Computed values

With SOGGA11-X, we obtain for CdZn5Se4TeS (space group P3) (remark: doubtful: it includes the strain energy of another functional's geometry) an energy of mixing from CdZn5Se4Te2 and CdZn5Se4S2 in the P31m structure of -0.958 meV/atom.